First-principles data

Task: estimate the DFT-PBEsol result for ordered Cd0.2Mg0.8O (I-4m2, no. 119).
Answer: ΔEf -2.34 eV atom⁻¹

Q: What does LAK give for rocksalt VO (using the VN cell parameters)?
A: The N(E) within ~0.2 eV of EF is 0.699 states/eV per atom, the ⟨vF⟩ is 2.003 10⁵ m/s, the spin polarization near EF is 75.85 % and the highest spin magnetic moment among all atomic sites is 2.421 μB.

Q: What does DFT-r2SCAN give for BaSrHfTiO6 (Pmmm, no. 47) (under biaxial strain of +2% in the (100) plane)?
A: The atomic volume is 13.7 Å3/atom.

Q: What does PBE+rVV10L give for ZrGeO4 (I4_1/a, no. 88) (under biaxial strain of -1.2% in the (110) plane)?
A: The theoretical min. direct gap is 4.066 eV.

Q: What does optB86b-vdW give for Se (Pm-3m, no. 221)?
A: The N(E) within ~0.2 eV of EF is 0.506 states/eV per atom, the ⟨vF⟩ is 15.72 10⁵ m/s and the E − E(P3221) is 109.0 meV/atom.

Task: estimate the DFT-r2SCAN result for Cs2NaLaCl6 (P4/mmm) (at 8 GPa).
Answer: effective mass of electrons 1.10 m_0

Q: What does DFT-PBEsol give for Mg2Cd3O5 (Imm2) (on the lattice of Mg2Cu3O5)?
A: The theoretical energy gap is 0.56 eV.

Task: estimate the MACE-MPA-0 (machine-learned potential) result for α-NaMnO2 (remark: not the ground state; without LO-TO splitting).
Answer: highest optical phonon frequency at Γ 527 cm^-1